DFT results

formula	space group	case	method	remark	result
TmZnSn2	#129	-	SevenNet-0 (machine-learned potential)	-	formation energy -0.43 eV per atom
K7TaAs4	Pmn21	neutral As vacancy (6-fold site), 24-atom cell	DFT (PBEsol)	-	net spin moment of the cell 1 μB; largest spin moment on one atom 0.148 μB
Zr2Ni4ZnAl	#164	-	HSE06 hybrid DFT	-	calculated band gap 0.00 eV
MgTiAu4	#65	(010) face, slab thickness = 4.3 Å	r2SCAN meta-GGA	-	mean distance to the nearest neighbour 2.822 Å; distance between the film's outermost nuclei 2.905 Å; shortest distance between two atoms 2.822 Å
Pt2ZnSi2	#12	(110) face, slab thickness = 4.1 Å	DFT (PBEsol)	-	work function 4.67 eV
Mg4CdTe5	#160	(11-20) face, slab thickness = 6.8 Å	PET-MAD-S 1.6 (machine-learned potential)	-	surface energy 0.39 J/m²
HfCrAlC	#187	neutral aluminum self-interstitial (Al_i), 32 atoms per supercell	rev-vdW-DF2	doubtful	net spin moment of the cell 12.02 μB
Ti2Au	#139	(001) face, slab thickness = 16.7 Å	HSE03	-	work function 4.17 eV